Calculated properties

PBE+D3(BJ) gives the (100) surface of GeSiO4 (space group Pmn21) (4.1 Å film) (remark: doubtful: it includes the strain energy of another functional's geometry) a specific surface energy of 2.5 J/m2.
DFT-r2SCAN predicts that TiTa3C3 (space group R3m) has an electronic DOS in a window of about ±0.4 eV centered on the Fermi energy of 0.381 states/eV per atom.
DFT-r2SCAN gives HfTi2N3 (space group I4/mmm) a unit-cell edge length a of 3.076 Å and a unit-cell parameter c of 13.10 Å.
DFT-PBEsol gives TaW (space group Cmmm) a unit-cell edge length a of 3.204 Å, a lattice parameter b of 4.563 Å, a unit-cell parameter c of 4.514 Å, a density of 18.36 g/cm^3, a nearest-neighbor distance averaged over all atoms of 2.768 Å and a minimum nearest-neighbour distance of 2.768 Å.